Crystal; Space group; Method; Electronic DOS in a window of about ±0.2 eV centered on the Fermi energy [states/eV per atom]
orthorhombic Nb2 W3; Fmmm, No. 69; DFT (r2SCAN); 0.524
hexagonal Ge1 Lu1 Pd1; P6₃mc, No. 186; DFT (r2SCAN); 0.619